Within r2SCAN+rVV10, a C atom (in C8H21N2Sn; bonded to 3 C and Sn) of the adsorbed product of the step O-H* + Sn(tBu)(NMe2)3 → O-Sn(tBu)(NMe2)2* + HNMe2 on hydroxylated w-ZnO(0001) with a bridging OH coverage of 5.6 nm⁻² (surface concentration Γ = 0.92 nm⁻²) (remark: the slab has an unscreened polarization field; the product may have lower forms) is found to have a bond length C-C of 1.53 Å, a bond length C-Sn of 2.21 Å and a height above the adsorbate-free surface's top heavy atom of 3.6 Å.
Within LAK ΔSCF on r2SCAN geometries, an O atom (bonded to 1 Si at 1.62 Å and 1 La at 2.20 Å with an angle of 149°; bonded to the added La; 3.7 Å into the amorphous SiO2 from the electrode's outer plane) at La on Si's site (2.9 Å into the amorphous SiO2 from the electrode's outer plane) in a stack of amorphous SiO2 between TiN(001) electrodes with 1.7 more O per nm² (remark: atoms' shifts narrowly missed their lab check; one small model of the interface; atoms move off their sites; the shift's zero is unsure by a few tenths of an eV) is found to have a core-level O 1s binding-energy shift (relative to the mean line 3 to 5.5 Å from the metal in the amorphous SiO2 without the defect) of -2.21 eV.
Within rev-vdW-DF2, the band of the O-H stretch of weakly hydrogen-bonded OH bonded to Si (the higher in wavenumber of 2 such; one mode per cell) at the reacting site before the step O-HfI3* + NH3 → O-HfI2(NH2)* + HI (earlier: HfI4 binds at O-H and loses I as HI) on low-cristobalite SiO2(101) (single-silanol coverage: 4.9 nm⁻²) (slab model with a cell area of 1.6 nm²) is found to have a mean length of the stretching bonds of 0.974 Å.
Within r2SCAN meta-GGA, the scandium-vacancy pair (ScHf–VO) in baddeleyite-type hafnium(IV) oxide (charge state -1, at the O site coordinated by 4 Hf at 2.14–2.25 Å) (remark: the vacancy's electrons may be shared out unevenly) is found to have a Bader charge of O (one atom 3.0 Å from the defect's centre) of -1.35 e, a Bader charge of Hf (one atom 3.0 Å from the defect's centre) of 2.32 e, a Bader charge of O (one atom 3.1 Å from the defect's centre) of -1.30 e, a Bader charge of O (one atom 3.2 Å from the defect's centre) of -1.29 e, a Bader charge of Hf (one atom 3.4 Å from the defect's centre) of 2.64 e and a Bader charge of O (mean over 2 atoms 3.4 Å from the defect's centre) of -1.37 e.
Within PBEsol on rescaled r2SCAN geometries, a freestanding 0.22-nm-thick (0001)-oriented thin film of hexagonal Re (rhenium) (space group P63/mmc, no. 194) (1 monolayer, 300 K, transport along [11-20]) (remark: not checked against measurements; the relaxation wasn't fully converged) is found to have a ballistic conductance per width (Fermi level shifted by -0.2 eV) of 11.3 G₀/nm, a ballistic conductance per width (Fermi level shifted by -0.1 eV) of 11.1 G₀/nm, a ballistic conductance per width (Fermi level shifted by +0.1 eV) of 10.1 G₀/nm and a ballistic conductance per width (Fermi level shifted by +0.2 eV) of 9.90 G₀/nm.
An O atom (bonded to 3 Ga at 1.81 to 1.96 Å) in gallium zinc oxide (amorphous, 2 Ga per 1 Zn) (pristine, quenched model 7) was studied in HSE06 on r2SCAN geometries (remark: such values missed their lab check; a learned potential made the glass), where its quadrupole coupling C_Q of ¹⁷O equals 5.29 MHz.
Within DD-r2SCAN, the gold-selenium pair (AuSi–SeSi) in elemental silicon-I (overall spin moment 2 μB when the defect charge is +1, 1 μB when it is 0) (remark: the spin is unsure; such values missed their lab check) is found to have a vertical emission energy if radiative (electron capture at charge +1) of 0.49 eV, a vertical photoionization energy (electron release from charge 0) of 0.80 eV, a vertical emission energy if radiative (hole capture at charge 0) of 0.35 eV and a vertical photoionization energy (hole release from charge +1) of 0.66 eV.
La-doped polar orthorhombic Hf0.25Zr0.75O2 (Pca2₁) with La on 12.5% of cation sites and charge-compensating vacancies on 3.12% of O sites (fully relaxed Zr21Hf7La4O62 supercell, one special quasi-random structure) was studied in r2SCAN meta-GGA (remark: not checked against measurements; the polar phase is strongly distorted), where its mean optical permittivity equals 4.85.